Computed values

crystal; system; functional; remark; energy difference between substitutional Zr and the most stable state of Zr there [eV]; ΔE(Zr_Cu–V_Cu) vs. the lowest-energy Zr configuration there [eV]
Zr diffusion along the coincidence interface of Cu(111) with N-terminated WC-type TaN(0001); matched at 4:3 surface cells, rotated by 30°, TaN strained by -0.6% and -0.6%; r²SCAN; "this method missed its lab check; an idealized interface"; 0.11; 0.00